Computed values

Formula, Symmetry, System, Method, Remark, Result
hexagonal Pd₂Ge(101̄0) deposited on rhombohedral AlF₃(011̄2), -, -, r2SCAN+rVV10 with HSE06 band edges, this method failed a lab check: a barrier's change between two metals on one substrate, electron Schottky barrier 2.02 eV; hole Schottky barrier 8.72 eV
ilmenite LiNbO₃, -, lithium on the niobium site (Li_Nb), r2SCAN with HSE06 band edges, further charges may be stable, unpaired electron count at charge -1 1
VCuZnAl, P4mm, -, r²SCAN, -, E above hull 34 meV atom⁻¹
LaAuO, P4/nmm, "fluorine-for-oxygen substitution (F_O), at the defect's most favorable μ limit", r2SCAN with HSE06 band edges, "further charges may be stable; The perfect crystal gains by a distortion that a defect or a carrier set off in another calculation, so it is probably unstable at 0 K, and these numbers are for the undistorted form; Its formation energy is below zero at every Fermi level, so either the crystal takes up this defect in bulk, or a competing phase that would limit it isn't listed", "E_f(q = +1, EF = E_VBM) -0.58 eV; E_f(q = 0, EF = E_VBM) -0.21 eV"
KZn₄(BO₃)₃, P2/c, evaluated at temperature T = 300 K, r²SCAN, -, lattice thermal conductivity κL in the a direction 0.94 W m⁻¹ K⁻¹
Hf₃Fe₂Pd, P4/mmm, -, r²SCAN, -, mean Fe spin magnetic moment including the spin polarization it induces 0.79 Bohr magnetons
orthorhombic-I ZrO2, Pbca, "Nb on Zr's site, in the growth that favours it most", r2SCAN with HSE06 band edges, -, formation energy for EF in the middle of the band gap -0.83 eV
GaAlP2, P-4m2, -, r²SCAN, -, one-dimensional rms displacement of Ga atoms at 0 K 0.042 angstrom; one-dimensional rms displacement of Al atoms at 0 K 0.051 angstrom; one-dimensional rms displacement of P atoms at 0 K 0.047 angstrom